Crystal; System; Method; Remark; Result
amorphous InGaZnO4 (cooled at 3 K/ps); "Zn atom (bonded to 4 O and 1 H; to 4 O without the defect; 1.89 Å from the defect) at an O vacancy holding one H (charge -1; as H on metal; the missing O was bonded to 2 Ga and 2 Zn; nearest metals Ga at 1.6 Å, Zn at 1.7 Å, Zn at 2.0 Å, Ga at 2.5 Å and Zn at 3.4 Å)"; HSE06 on r²SCAN geometries; "such values missed their lab check; a learned potential made the glass; it may ionize in a larger cell; metals trap two of the electrons, and in HSE06 such forms are almost never as stable as charge +1"; ⁶⁷Zn quadrupolar coupling constant C_Q -15.7 MHz
a-Ga-Zn-O (cation ratio Ga:Zn = 1:2); "Zn atom (bonded to 5 O; 3.29 Å from the defect) at an O vacancy holding one H (charge +1; as H on metal; the missing O was bonded to 1 Ga and 2 Zn; nearest metals Ga at 1.7 Å, Zn at 1.9 Å, Zn at 3.3 Å, Zn at 3.3 Å and Ga at 3.3 Å)"; r²SCAN; "such values missed their lab check; a learned potential made the glass"; "⁶⁷Zn quadrupolar coupling constant C_Q -18.1 MHz; asymmetry ηQ of the quadrupole coupling tensor 0.58"
amorphous indium gallium zinc oxide with an atomic ratio of In:Ga:Zn = 1:2:1; "Zn atom (neighbours O at 1.90, 1.93 and 1.94 Å; H at 1.62 Å; nearest metal Zn at 3.05 Å; 1.62 Å from the defect) at an O vacancy holding two H (charge 0; as two H on metals; the missing O was bonded to 2 In, 1 Ga and 1 Zn; nearest metals Zn at 2.1 Å, In at 2.2 Å, Ga at 2.3 Å, In at 2.4 Å and In at 3.3 Å)"; r²SCAN; "such values missed their lab check; a learned potential made the glass"; "⁶⁷Zn quadrupolar coupling constant C_Q 13.7 MHz; asymmetry ηQ of the quadrupole coupling tensor 0.48"
a-Ga-Zn-O (cation ratio Ga:Zn = 1:5); "Zn atom (bonded to 4 O; 3.86 Å from the defect) at an O vacancy holding two H (charge +2; as one H on metal and a hydroxyl; the missing O was bonded to 4 Zn; nearest metals Zn at 1.9 Å, Zn at 1.9 Å, Zn at 2.3 Å, Zn at 2.9 Å and Zn at 3.1 Å)"; HSE06 on r²SCAN geometries; "such values missed their lab check; a learned potential made the glass"; ⁶⁷Zn quadrupolar coupling constant C_Q 20.9 MHz
a-In-Zn-O (cation ratio In:Zn = 1:5); Zn atom (bonded to 5 O at 1.97 to 2.33 Å), no defects, quench #3; r²SCAN with semicore states; "such values missed their lab check; a learned potential made the glass"; ⁶⁷Zn quadrupolar coupling constant C_Q 34.5 MHz
amorphous Ga-Zn oxide (Ga:Zn = 1:1); "Zn atom (bonded to 4 O; 3.78 Å from the defect) at an O vacancy holding one H (charge +1; as H on metal; the missing O was bonded to 2 Ga and 1 Zn; nearest metals Ga at 1.8 Å, Zn at 2.0 Å, Ga at 2.8 Å, Ga at 3.5 Å and Ga at 3.6 Å)"; r²SCAN; "such values missed their lab check; a learned potential made the glass"; "⁶⁷Zn quadrupolar coupling constant C_Q 35.6 MHz; asymmetry ηQ of the quadrupole coupling tensor 0.24"
a-In-Zn-O (cation ratio In:Zn = 1:3); "Zn atom (bonded to 4 O; 3.61 Å from the defect) at an O vacancy holding one H (charge -1; as H on metal; the missing O was bonded to 1 In and 3 Zn; nearest metals Zn at 1.9 Å, Zn at 2.0 Å, Zn at 2.1 Å, In at 2.2 Å and Zn at 3.1 Å)"; LAK on r²SCAN geometries; "such values missed their lab check; a learned potential made the glass; it may ionize in a larger cell; metals trap two of the electrons, and in HSE06 such forms are almost never as stable as charge +1"; ⁶⁷Zn quadrupolar coupling constant C_Q -17.3 MHz
amorphous In-Ga-Zn oxide (In:Ga:Zn = 1:1:4); Zn atom (bonded to 4 O at 1.92 to 2.08 Å), defect-free, quenched sample 5; LAK on r²SCAN geometries; "such values missed their lab check; a learned potential made the glass"; ⁶⁷Zn quadrupolar coupling constant C_Q 27.9 MHz
a-In-Zn-O (cation ratio In:Zn = 1:2); "Zn atom (bonded to 4 O; 2.37 Å from the defect) at interstitial H (charge +1; as a hydroxyl; nearest metals Zn at 2.4 Å, Zn at 2.4 Å, Zn at 2.5 Å, Zn at 2.6 Å and In at 2.8 Å)"; LAK on r²SCAN geometries; "such values missed their lab check; a learned potential made the glass; the sign means little, as η is near 1"; ⁶⁷Zn quadrupolar coupling constant C_Q -18.6 MHz
a-In-Zn-O (cation ratio In:Zn = 2:1); "Zn atom (bonded to 4 O; 3.63 Å from the defect) at interstitial H (charge -1; as H on metal; nearest metals In at 1.8 Å, In at 1.9 Å, Zn at 2.9 Å, In at 3.0 Å and In at 3.2 Å)"; r²SCAN; "such values missed their lab check; a learned potential made the glass; usually not the lowest form at this charge"; "⁶⁷Zn quadrupolar coupling constant C_Q 19.6 MHz; asymmetry ηQ of the quadrupole coupling tensor 0.46"